dissociation step *AlH(CH3)2Cl → *AlH(CH3)Cl + *CH3 on the (111) facet of Al3Sc terminated by both Al and Sc; RPBE//rev-vdW-DF2 (remark: this method puts whole depositions too far uphill); surface reaction energy ΔE, each adsorbate in its own cell 0.10 eV
the aqueous equilibrium [Cu(H2O)6]²⁺ + C3H6NO3⁻ ⇌ [Cu(C3H6NO3)(H2O)4]⁺ + 2 H2O, ligand, in any protonation state: L-serinate; r²SCAN-D4/SMD//B3LYP-D4 with 12 explicit outer waters (remark: the same calculation in ωB97M-V/SMD missed its lab check; the method's mean absolute error on like measurements is 1.9 log units); log stability constant (log₁₀ K) at 25 °C 11.2
amorphous Al2O3 with 7.2 OH per nm², reaction C4H12NSi* + H2O → C4H13NOSi + H* at a full inhibitor layer of bis(dimethylamino)dimethylsilane (bound by SiMe2(NMe2)2 + H* → SiC4H12N* + C2H7N; 1.8 per nm²), 1.11 nm² cell; ωB97M-V//r²SCAN+rVV10 (remark: r2SCAN+rVV10 missed its lab check on layers' densities and losses; one patch of a glass that a learned potential made; the slab has a lower form); ΔE_rxn (separated reactants → adsorbed products) 0.39 eV; overall energy change of reaction from isolated reactants to isolated products 1.24 eV; reaction energy including product desorption, relative to the separated reactants, with the surface annealed 1.06 eV; desorption energy E_des of the gas-phase product 0.85 eV
hexagonal La2O3 with a bare (0001) surface, surface O atom (bonded to H and 3 La; 0.4 Å above the adsorbate-free surface's top heavy atom) beside reacted acetic acid (split into C2H3O2 (on La) and H (on O)), 0.83 nm⁻² coverage; HSE06 ΔSCF on r²SCAN+rVV10 geometries (remark: its lab check passed, but had no case like this; the substrate's O line converged slowly; other products may be lower; a little less sure, as it converged slowly); ΔEB(O 1s) relative to the substrate line 2.90 eV